Computed values

1. KGaO<sub>2</sub> (Pna2<sub>1</sub>, No. 33): r2SCAN d<sub>h</sub> 4.0 pC/N, lowest principal piezoelectric d coefficient (E ∥ polar axis) -9.3 pC/N, largest shear component of the piezoelectric tensor d<sub>ij</sub> 19.2 pC/N, maximum thickness-shear electromechanical coupling coefficient k² 6.9 %
2. sodium gallium telluride NaGaTe2 (Cmc2_1, #36): r2SCAN d<sub>h</sub> 5.9 pC/N, lowest principal piezoelectric d coefficient (E ∥ polar axis) -9.2 pC/N, largest shear component of the piezoelectric tensor d<sub>ij</sub> 22.4 pC/N, maximum thickness-shear electromechanical coupling coefficient k² 5.1 %
3. ZnSiO<sub>3</sub> (R3c, No. 161): r2SCAN d<sub>h</sub> 9.2 pC/N, lowest principal piezoelectric d coefficient (E ∥ polar axis) -1.8 pC/N, largest shear component of the piezoelectric tensor d<sub>ij</sub> 11.3 pC/N, maximum thickness-shear electromechanical coupling coefficient k² 6.8 %
4. beta-GaN: r2SCAN d<sub>h</sub> 0.0 pC/N, largest shear component of the piezoelectric tensor d<sub>ij</sub> 2.2 pC/N, maximum thickness-shear electromechanical coupling coefficient k² 0.9 %